{"formula": "Ti2ZrTaSi4", "sg": "Pm", "xc": "DFT (PBE)", "E_form [eV atom⁻¹]": -0.72}
{"formula": "MoV3O8", "sg": "Cm", "xc": "r2SCAN meta-GGA", "E_form [eV atom⁻¹]": -2.42}
{"formula": "AlIn5SbAs5", "sg": "Pm", "xc": "revTPSS", "remark": "doubtful: it includes the strain energy of another functional's geometry", "E_form [eV atom⁻¹]": -0.17}
{"formula": "ordered FeTe0.5Se0.5", "sg": "R-3m", "xc": "DFT (PBEsol)", "remark": "doubtful", "E_form [eV atom⁻¹]": 0.16}